Simulation summary

We ran GGA-PBEsol on In$_{Ta}^{0}$ in wolframite InO$_4$Ta (24-atom supercell, referenced to the pure elements) and found that its formation energy is 9.24 eV.
When N$_{C}^{0}$ in CHfN$_3$Zr$_3$ in Pmmm (32-atom supercell, referenced to the pure elements) is calculated with PET-MAD-S 1.6 (machine-learned potential), the formation energy is -1.54 eV.
We ran rSCAN on V$_{Sn}^{0}$ in Ge$_2$SeSnTe$_2$ in P3m1 (24-atom supercell, referenced to the pure elements) (remark: doubtful: it includes the strain energy of another functional's geometry) and found that its formation energy is 0.86 eV.
We ran GGA-PBE on V$_{Zn}^{0}$ (site 4 of 4) in ordered Mg$_{0.2}$Zn$_{0.8}$O in Cm (30-atom supercell, referenced to the pure elements) and found that its formation energy is 5.43 eV.
When a neutral S vacancy (site 7 of 8) in NbW2MoS8 in P3m1 (36-atom cell, from the pure elements) is calculated with PBE+D3(BJ), the formation energy is 3.62 eV.
We ran GGA-PBE on As$_{i}^{0}$ in Al$_4$As$_2$PSb in Pm (32-atom supercell, referenced to the pure elements) and found that its formation energy is 2.54 eV.
When V$_{W}^{0}$ (site 4 of 4) in ordered WSe$_{1.75}$Te$_{0.25}$ in Cm (24-atom supercell, referenced to the pure elements) is calculated with PET-OMAD-S+D3(BJ) (machine-learned potential), the formation energy is 3.44 eV.
We ran rSCAN on V$_{W}^{0}$ in GeSiW in Cmcm (36-atom supercell, referenced to the pure elements) (remark: doubtful: it includes the strain energy of another functional's geometry) and found that its formation energy is 2.21 eV.
We ran GGA-PBE on As$_{P}^{0}$ in Al$_5$As$_4$GaP$_2$ in Cm (36-atom supercell, referenced to the pure elements) and found that its formation energy is 0.26 eV.
When a neutral S vacancy in CsLaS2 in R-3m (under +2% of biaxial strain in the (0001) plane (on the ordered crystal's own axes), 28-atom cell, from the pure elements) is calculated with PBE+D3(BJ) (remark: doubtful: it includes the strain energy of another functional's geometry), the formation energy is 5.39 eV.
We ran LDA on V$_{N}^{0}$ (next to 3 B and 1 Ga) in BGaN$_2$ in P3m1 (36-atom supercell, referenced to the pure elements) (remark: doubtful: it includes the strain energy of another functional's geometry) and found that its formation energy is 4.50 eV.
We ran GGA-PBE on Mg$_{Li}^{0}$ in AsLiMg in F$\bar{4}$3m (48-atom supercell, referenced to the pure elements) and found that its formation energy is 1.39 eV.